Simulation summary

We ran HSE06+D3(BJ) on a freestanding sheet of BiTeCl (-1.6% uniaxial strain along the shortest lattice vector) and found that its calculated direct gap Eg,dir is 2.472 eV.

We ran B3LYP on zinc-blende SiC (+2% isotropic strain within the (001) plane) and found that its calculated direct gap Eg,dir is 6.324 eV. Experiment gives unstrained SiC (3C, F-43m) a smallest direct gap of 6.0 eV (298 K).

We ran mBJ on GeTiO4 (Cmmm) and found that its calculated direct gap Eg,dir is 2.477 eV.

When BiSb3SeTe5 (Cm) is calculated with r²SCAN+rVV10 (remark: doubtful: the gap is so narrow that the bands may be crossed or inverted), the calculated direct gap Eg,dir is 0.113 eV.

When PbSrTi2O6 (Fm-3m) is calculated with PBEsol, the calculated direct gap Eg,dir is 1.947 eV.

We ran PBEsol on Ge8SSe7 (Pm) (+3.6% shear strain between [010] and [100]) and found that its calculated direct gap Eg,dir is 0.633 eV.

We ran PBEsol on AlBP2 (P3m1) and found that its calculated direct gap Eg,dir is 1.212 eV.

When Sr2ZrHfO6 (P4mm) is calculated with PBE, the calculated direct gap Eg,dir is 3.841 eV.

When Rb2TaNbO6 (Fm-3m) is calculated with GW (G0W0@PBE), the calculated direct gap Eg,dir is 2.489 eV.

When cubic Na3SbSe4 (I-43m) (+2.4% (001) biaxial strain, out-of-plane dimension fixed) is calculated with HSE06, the calculated direct gap Eg,dir is 1.945 eV.

We ran HSEsol on CsS2O6 (R-3m) and found that its calculated direct gap Eg,dir is 1.779 eV.

We ran AM05 on Mg2ZrSnO6 (P4/mmm) and found that its calculated direct gap Eg,dir is 0.971 eV.

When LuNbP2I2 (Pm) is calculated with GW (G0W0@PBE) (remark: doubtful), the calculated direct gap Eg,dir is 1.741 eV.

When CsInO2 (P63/mmc) (at 8 GPa) is calculated with PBEsol, the calculated direct gap Eg,dir is 2.438 eV.

We ran HSE06@PBE on InAlN2 (P3m1) (+3% [0001] uniaxial strain, lateral dimensions fixed) and found that its calculated direct gap Eg,dir is 1.614 eV. In the lab, Al0.5In0.5N (alloy, wurtzite, P63mc) shows an optical gap of 2.56 eV (film, sputtered on sapphire, degenerate n-type 10^20-10^21 cm-3, Burstein-Moss shifted).

We ran LAK on GaAl2B3N6 (P3m1) (at 4 GPa) (remark: doubtful: the gap is so narrow that the bands may be crossed or inverted) and found that its calculated direct gap Eg,dir is 2.409 eV.